Calculated properties

formula; system; theory; remark; R(C-Si) in the transition-state geometry, new bond [angstrom]; R(Ga-Ge) in the transition-state geometry, new bond [angstrom]; TS bond length of the Ga–C bond that is cleaved [angstrom]; lower bound on the TS imaginary frequency [cm^-1]
otherwise clean pseudomorphic Si₀.₅Ge₀.₅(001)-2×1 on Si (−2.0% in-plane strain); "reaction Ga(CH3)2* → GaCH3* + CH3* (decomposition of an adsorbed fragment; the group's CH3 moves to a surface Si atom that is three or more bonds from its site, and its Ga atom bonds to a surface Ge atom that is two bonds from its site) at the two atoms of one dimer (Si-Ga(CH3)2 and Si-CH3), 2.36 nm² cell"; r²SCAN+rVV10; "one random arrangement of the alloy; the reference surface isn't in its lowest form; the reference surface relaxed to a lower form"; 2.36; 4.00; 2.15; 271